Simulation summary

At the DFT-r2SCAN level, monoclinic ordered HfGa0.5Al0.5 (#12) shows a B_0 of 126 GPa. At the DFT-r2SCAN level, monoclinic TlInF4 (thallium indium fluoride) (#15) shows a shear elastic modulus of 17 GPa and a Young modulus of 43 GPa.